## SiC (space group P6$_3$mc, no. 186), 6H, uniaxial tensile stress along [2$\bar{1}$$\bar{1}$0]
DFT-PBEsol results
true tensile stress (at 15% tensile strain): 45.7 GPa
true tensile stress (at 17.5% tensile strain): 49.3 GPa
true tensile stress (at 20% tensile strain): 51.8 GPa
true tensile stress (at 22.5% tensile strain): 53.4 GPa
true tensile stress (at 25% tensile strain): 54.3 GPa
true tensile stress (at 27.5% tensile strain): 54.9 GPa

## reaction MoO(acac)2* → MoO(acac)* + acac* on Mo(111), acac: acetylacetonate
harmonic transition-state theory on RPBE//rev-vdW-DF2 results
remark: the saddle has no imaginary mode on a rigid slab; the barrier may be far too high, as the path may not begin at the reactant's lowest pose; DFT didn't follow the whole path
log10 of the forward rate constant in s⁻¹ (200 °C): 6.9
log10 of the forward rate constant in s⁻¹ (300 °C): 7.8
log10 of the forward rate constant in s⁻¹ (400 °C): 8.5
log10 of the backward rate constant in s⁻¹ (300 °C, per site at unit coverages): 3.1

## oxidation reaction of SiH(GeH$_3$)(OH)-GeH$_3$ (cluster representation of SiGe) at its Si–Ge bond with the aqueous H$_2$O$_2$/F⁻ system, stepwise oxidation by 1 molar preassociated etchant with 3 added explicit waters
ωB97M-V/C-PCM//B3LYP-D4 results
remark: this method missed its lab check; the change with temperature is unreliable; ωB97M-V's barriers for Ge and SiGe are far above those from measured etch rates
log10 of the Eyring rate per bond in s⁻¹ (80 °C, 1 mol/L of preassociated etchant): 2.5

## (Be, Si)-codoped w-GaN with Be on 25% and Si on 25% of cation sites, zero pressure, one Ga$_{24}$Be$_{12}$Si$_{12}$N$_{48}$ SQS
r²SCAN+rVV10 results
mean bond length of N: 1.832 Å

## reaction Ni(iPr-amd)2(g) + 2 SiH2I2(g) → NiSi2(s) + 2 CH3CH(CH3)NCHCH3(g) + 2 CH3CN(g) + C2H2(g) + 2 H2(g) + 4 HI(g), iPr-amd: N,N'-diisopropylacetamidinate
r²SCAN+rVV10//rev-vdW-DF2 results
remark: this method missed its lab check, putting depositions too far uphill
electronic reaction energy: 7.36 eV
reaction free energy with each gas at 1 bar (200 °C): 0.66 eV
reaction free energy with each gas at 1 bar (300 °C): -0.52 eV
reaction free energy with each gas at 1 bar (400 °C): -1.71 eV

## bare C54-TiSi2(001), surface Ti atom (bonded to 8 Si, and to I and Ti of the adsorbate; level with the adsorbate-free surface's top heavy atom; one of 2 alike) beside intact adsorbed TiI4, coverage 0.64 per nm²
RPBE ΔSCF on r²SCAN+rVV10 geometries results
remark: its lab check passed, but had no case like this; the thin slab distorts; the surface is metastable, as it has a lower form; partly dissociated, with a bond stretched by over 18%
core-level Ti 2p3/2 binding-energy shift (relative to the substrate's own line): 0.51 eV

## amorphous Ga-Zn oxide (Ga:Zn = 5:1), O atom (bonded to 2 Ga and 1 Zn; 2.61 Å from the defect) at interstitial H (charge -1; as H on metal; nearest metals Ga at 1.5 Å, Ga at 2.4 Å, Ga at 2.6 Å, Ga at 3.0 Å and Ga at 3.1 Å)
HSE06 on r²SCAN geometries results
remark: such values missed their lab check; a learned potential made the glass; usually not the lowest form at this charge
quadrupole coupling C_Q of ¹⁷O: 5.21 MHz

## Co(CH$_2$CHCH$_2$)(CO)$_3$_ad → Co(CO)$_3$_ad + CH$_2$CHCH$_2$_ad on Co-precovered CoSi$_2$(111) (Si-term., 6.1 Co_ad/nm²), 1.49 nm² of surface per periodic cell
RPBE//rev-vdW-DF2 results
remark: the barrier may be far too high, as the path may not begin at the reactant's lowest pose; a lower path, on which other bonds change too, may exist; only an estimate, as no saddle converged
energy of the transition state relative to the gas-phase reactant: 0.16 eV

## amorphous Ga-Zn mixed oxide with a molar Ga-to-Zn ratio of 2:1, Zn atom (bonded to 4 O; 3.47 Å from the defect) at an O vacancy holding one H (charge -1; as H on metal; the missing O was bonded to 3 Ga; nearest metals Ga at 1.2 Å, Ga at 1.8 Å, Ga at 2.8 Å, Ga at 2.9 Å and Zn at 3.5 Å)
DFT-r2SCAN results
remark: not checked against measurements; a learned potential made the glass; metals trap two of the electrons; without the cell's charged background, about 0.2 eV higher per unit of positive charge; with the core hole its sign may differ
initial-state Zn 1s binding-energy shift (relative to its element's mean in the defect-free film): -0.04 eV
initial-state Zn 1s binding-energy shift (relative to the same atom without the defect): 0.20 eV

## splitting of chemisorbed CH$_3$CC into adsorbed CH$_2$CC and a hydrogen adatom on Al-terminated Ni$_2$Al$_3$(10$\bar{1}$1)
harmonic transition-state theory on r²SCAN+rVV10//rev-vdW-DF2 results
remark: the same calculation in rev-vdW-DF2 missed its lab check on barriers
log10 of the forward rate constant in s⁻¹ (200 °C): 1.0
log10 of the forward rate constant in s⁻¹ (300 °C): 3.1
log10 of the forward rate constant in s⁻¹ (400 °C): 4.5
log10 of the backward rate constant in s⁻¹ (300 °C, per site at unit coverages): 1.6

## Al/Al(111), single adatom at a B-type step with alternating Al and Co edge atoms
DFT-PBEsol results
remark: the same calculation in r2SCAN+rVV10 missed its lab check on barriers; the adatom is metastable, as it's lower once it enters or rearranges the surface; the adatom is partly embedded, or the surface buckles under it; the clean slab's structure differs between functionals; the added element's arrangement is assumed
hopping barrier along the step's foot: 0.898 eV

## MoN (space group Pnma, no. 62), Pd solute, chemical potentials bounded by the elemental phases or spontaneous vacancy formation, competing compounds not considered
DFT-r2SCAN results
remark: this method missed its lab check; the perfect host can distort, which makes this less sure; this route is in doubt
equilibrium activation energy of diffusion by Mo vacancies, from its most stable site (Mo-rich): 3.23 eV
equilibrium activation energy of diffusion by Mo vacancies, from its most stable site (N-rich): 2.20 eV

## excess Al atom in non-crystalline Ge$_2$As$_3$Se$_5$, most stable site in each amorphous cell, cell-averaged
r²SCAN+rVV10 on r²SCAN geometries results
remark: not checked against measurements; a learned potential made the glass; the guest binds to a flaw of the glass in some cells; a charge between them is left out, as it didn't stay on the guest; inside a band
transition level above valence band (+3/+1): -0.15 eV

## ZrCl$_4$ adsorbed on a bare NiO(100) slab, adsorbed without dissociation, 0.73/nm²
r²SCAN+rVV10 results
remark: no Hubbard U
shortest bond from adsorbate Cl to surface Ni: 2.47 Å
shortest bond from adsorbate Zr to surface O: 1.93 Å
largest change in Zr-Cl bond length on adsorption: 0.131 Å

## hydroxylated (001) surface of anatase TiO$_2$ with 4.7 terminal OH groups per nm², surface O atom (bonded to H and 2 Ti; 1.3 Å below the adsorbate-free surface's top heavy atom) beside intact adsorbed SiCl4, surface concentration Γ = 0.78 nm⁻²
r²SCAN+rVV10 results
remark: the real surface's full reconstruction is left out
bond length O-H: 0.97 Å
shortest bond length O-Ti: 1.90 Å
longest bond length O-Ti: 2.15 Å

## tetragonal GeO$_2$, Au$_{\mathrm{Ge}}$, 0 charge state, S = 1/2, approximate C2h symmetry
DD-PBE0 on HSE06 geometries results
net spin on all the Au atoms: 0.44 electrons
net spin on all the Ge atoms: 0.01 electrons
net spin on all the O atoms: 0.55 electrons

## wurtzite ZnO, (V$_{\mathrm{O}}$ + S$_{\mathrm{O}}$) complex, spin magnetic moments of 0 and 1 μB in charge states +2 and +1, respectively, metastable in charge state +1
HISS results
remark: one charge is never the lowest (negative U); such values missed their lab check
vertical photoionization energy (electron release from charge +1): 2.24 eV
vertical emission energy if radiative (hole capture at charge +1): 1.22 eV

## intermediate of the gas-phase ligand exchange Rh(acac)(cod) + BCl3 → Rh(cod)Cl + BCl2OC(CH3)(CHC(CH3)(O)), singlet, with both the old and the new bonds; acac: acetylacetonate, cod: 1,5-cyclooctadiene
ωB97M-V//ωB97X-D3(BJ) results
remark: not checked against measurements
enthalpy at 298 K relative to the separated reactants: -66.9 kJ/mol

## Nb-doped HfS$_2$ (P3̅m1), 11.1% Nb_Hf, 1.7×10²¹ cm⁻³, bulk layered structure, periodically repeated neutral impurities, r2SCAN+rVV10 lattice of the pure host, spin-orbit coupling not included
TASK on r²SCAN+rVV10 geometries results
remark: not checked against measurements; its carriers are neither clearly free nor bound
magnetic moment per dopant: 1 μB
magnetic moment on Nb: 0.73 μB
magnetic moment on Nb's neighbors: -0.08 μB

## gaseous Rh(Me-amd), name: (N,N'-dimethylacetamidinato)rhodium
G0W0@ωB97X-D3(BJ)//ωB97X-D3(BJ) results
remark: not checked against measurements; a ground state's spin is unsure
binding energy of occupied level 19 (counted from the highest, with levels of like energy grouped): 22.8 eV
binding energy of occupied level 20 (counted from the highest, with levels of like energy grouped): 23.6 eV
binding energy of occupied level 21 (counted from the highest, with levels of like energy grouped): 26.3 eV
binding energy of occupied level 22 (counted from the highest, with levels of like energy grouped): 28.8 eV

## Si$_2$N$_2$O (space group Cmc2$_1$, no. 36), (C$_{\mathrm{N}}$ + C$_{\mathrm{N}}$) complex, charge-state-specific ground-state geometry
DD-r²SCAN results
remark: not checked against measurements
transition level above valence band (+2/0): 1.23 eV
pressure coefficient of the transition level's height above the valence band (+2/0): 19 meV/GPa
pressure coefficient of the transition level's depth below the conduction band (+2/0): 45 meV/GPa

## Pca2₁ Hf$_{0.5}$Zr$_{0.5}$O$_2$ with 3.12% Sr on cation sites, compensated by vacancies on 1.56% of O sites, (111)-oriented film at -1% epitaxial strain, biaxial, one Zr$_{16}$Hf$_{15}$SrO$_{63}$ special quasirandom structure, uniform switching in which polar layers become spacers and vice versa
HSE06 on r²SCAN+rVV10 geometries results
remark: not checked against measurements
switching barrier: 50.4 meV per formula unit

## TaSi$_2$ (space group P6$_2$22, no. 180), Sn$_{\mathrm{Ta}}$, chemical potentials bounded by the elemental phases or spontaneous vacancy formation, competing compounds not considered
optB86b-vdW on r²SCAN geometries results
remark: not checked against measurements
solution energy (Ta-rich, Sn from bulk Sn): 5.33 eV
solution energy (Si-rich, Sn from bulk Sn): 3.97 eV

## hydroxylated hexagonal La$_2$O$_3$(0001) surface with 10.0 OH/nm², reaction O-Ti(NMe2)3* + H2O → O-Ti(NMe2)2(OH)* + HNMe2 (co-reactant's ligand exchange; following O-H* + Ti(NMe2)4 → O-Ti(NMe2)3* + HNMe2; the grafted Ti is bonded to one O and one OH of the surface), cell cross-section 1.20 nm² parallel to the surface
rev-vdW-DF2//r²SCAN+rVV10 results
remark: r2SCAN+rVV10 missed its lab check on barriers; the barrier may be largely the molecule's release from another site
activation barrier (largest rise from a minimum to a saddle): 0.09 eV
transition-state energy (relative to the separated reactants): -0.50 eV
reverse barrier (from the adsorbed products): 0.13 eV
overall barrier (largest rise from any state to a later one, desorption included): 0.14 eV